First-principles data

Task: estimate the r2SCAN result for the (110) Mg₃W₂Al₁₈ surface (Fd3̄m) (outermost layer Mg₂WAl₃ (out of Mg₂WAl₄), subsurface 3 Al and, on the other side, outermost layer Al (out of Mg₂WAl₄), subsurface 3 Al).
Answer: mean surface energy 1.27 J/m² and mean tensile surface stress averaged over directions 1.8 N/m

Task: estimate the r2SCAN result for the (001) surface of ThRhSi3 (I4mm) (ending in Th over Si and, on the other side, ending in Rh over 2 Si).
Answer: mean surface energy 1.84 J/m² and mean tensile surface stress averaged over directions 1.4 N/m

Task: estimate the r2SCAN result for the (0001) surface of GdNiP (P63/mmc) (ending in Gd over NiP and, on the other side, ending in NiP over Gd).
Answer: mean surface energy 1.81 J/m² and mean tensile surface stress averaged over directions 1.4 N/m

Q: What does r2SCAN+U give for the (001) MgNiO₂ surface (P4/mmm) (outermost layer NiO, subsurface MgO and, on the other side, outermost layer MgO, subsurface NiO)?
A: The mean surface energy is 1.15 J/m², the filled surface states above valence top is 0.27 eV, the empty surface states below conduction bottom is 0.28 eV and the mean tensile surface stress averaged over directions is 3.5 N/m.

Task: estimate the r2SCAN result for the (100) TiMo₅Si₂ surface (P4̄m2) (outermost layer a half-occupied layer of Mo, subsurface TiMoSi and, on the other side, outermost layer a half-occupied layer of Mo, subsurface Mo₂Si).
Answer: mean surface energy 2.85 J/m² and mean tensile surface stress averaged over directions 2.3 N/m

Q: What does r2SCAN+rVV10 give for the (100) surface of ZnInGeAs3 (Cm) (ending in Zn over As and, on the other side, ending in InAs over Ge)?
A: The mean surface energy is 0.81 J/m² and the mean tensile surface stress averaged over directions is 0.1 N/m.

Task: estimate the r2SCAN+rVV10 result for the (100) HgCd₂Te₂Se surface (Cmc2₁) (outermost layer HgSe, subsurface Cd and, on the other side, outermost layer Cd, subsurface Te).
Answer: mean surface energy 0.31 J/m² and mean tensile surface stress averaged over directions 0.2 N/m

Task: estimate the r2SCAN result for the (110) Hf₃TaN surface (Pm3̄m) (outermost layer HfTaN, subsurface 2 Hf and, on the other side, outermost layer 2 Hf, subsurface HfTaN).
Answer: mean surface energy 2.67 J/m² and mean tensile surface stress averaged over directions 1.7 N/m

Task: estimate the r2SCAN result for the (011) CoRh₄Ga₃ surface (Pmmm) (outermost layer a half-occupied layer of CoRh, subsurface RhGa).
Answer: mean surface energy 2.13 J/m² and mean tensile surface stress averaged over directions 1.4 N/m

Task: estimate the r2SCAN result for the (101) Y₂Pd₅Si₂ surface (P4/mmm) (outermost layer YPd, subsurface Pd and, on the other side, outermost layer Pd, subsurface Pd and Si).
Answer: mean surface energy 1.76 J/m² and mean tensile surface stress averaged over directions 0.8 N/m

Q: What does r2SCAN+U give for the (001) ZnNiP₄O₁₂ surface (C2/c) (outermost layer O, subsurface O and O and, on the other side, outermost layer 2 O, subsurface O)?
A: The mean surface energy is 0.88 J/m², the filled surface states above valence top is 0.93 eV, the empty surface states below conduction bottom is 0.93 eV and the mean tensile surface stress averaged over directions is -0.1 N/m.

Q: What does r2SCAN give for the (110) La₄Os₆O₁₉ surface (I23) (outermost layer O, subsurface LaO₃ and, on the other side, outermost layer O, subsurface Os)?
A: The mean surface energy is 1.44 J/m² and the mean tensile surface stress averaged over directions is 0.6 N/m.